Calculated properties

Q: What does GW (G₀W₀@PBE) give for the tin tungsten oxide SnWO5 in #6 (under biaxial strain of +1.6% in the (001) plane)?
A: The calculated bandgap energy is 1.7 eV.

Q: What does LDA give for a 2D sheet of Al2 B1 N3?
A: The calculated bandgap energy is 3.3 eV.